| Compound | Symmetry | System | Theory | Remark | Result |
|---|---|---|---|---|---|
| NbAsSe₅ | - | freestanding sheet | TM | doubtful: the k-mesh, or the interpolation on it, may be too coarse | WF 4.72 eV |
| MgYAl(101̄0) surface | P6₃/mmc, no. 194 | t_film = 4.4 Å | HSEsol | - | WF 3.17 eV |
| BiInSb₂Se₆ | Cm, no. 8 | freestanding sheet, 2-layer-thick film | HSE06+D3 | - | average nearest-neighbor distance ⟨dNN⟩ 2.747 Å; geometric thickness (center to center of the outermost atoms) 16.47 Å; average spacing between neighboring layers 9.707 Å |
| fluorite-type platinum dialuminide | - | - | LDA | - | electronic DOS in a window of about ±0.4 eV centered on the Fermi energy 0.390 states/eV per atom |
| FeCo₃ | R3̄m, no. 166 | - | BEEF-vdW | - | electronic DOS in a window of about ±0.4 eV centered on the Fermi energy 1.101 states/eV per atom; DOS spin polarization near EF -55.70 %; maximum spin magnetic moment on a single atom 2.385 Bohr magnetons |
| Cu₂HgSiTe₄ | Pmn2₁, no. 31 | - | PBEsol | - | formation enthalpy -0.05 eV/atom |
| Y₂ZrRh₃ | P3̄m1, no. 164 | - | PBEsol | - | electronic DOS in a window of about ±0.2 eV centered on the Fermi energy 0.672 states/eV per atom; Hill shear modulus 34.49 GPa; aggregate Young's modulus Y (VRH) 95.32 GPa; C11 191.3 GPa; C12 117.9 GPa; C13 106.0 GPa |
| MgGa3 | Pm-3m | (111) surface, 9.5 Å film | HSE06 | - | WF 3.87 eV |
| Mg₂PdO₄ | Cmmm, no. 65 | Cu_Pd center, substituted fraction x = 1/4 | PBEsol | - | substitution energy 0.86 eV |
| Mg2Ag3In | P-3m1 | (11-20) surface, 7.0 Å film | r²SCAN+D3(BJ)-ATM | - | specific surface energy 0.99 J/m2 |
| W₄Al₃InO₁₆ | P1̄, no. 2 | - | AM05 | - | calculated energy gap 0.00 eV |
| LaPd | P2₁/m, no. 11 | - | MACE-MPA-0 (machine-learned potential) | - | Hill shear modulus 16.24 GPa; aggregate Young's modulus Y (VRH) 44.73 GPa; VRH Poisson's ratio 0.377; isotropic aggregate VP 3.239 km s⁻¹; transverse sound velocity vt of the polycrystalline aggregate 1.440 km s⁻¹; Debye characteristic temperature from elastic data 163.3 K |